| crystal | space group | method | density of states N(E) averaged over approximately EF ± 0.4 eV [states/eV per atom] |
|---|---|---|---|
| CoNiSi | Pnma | GGA-PBEsol | 0.789 |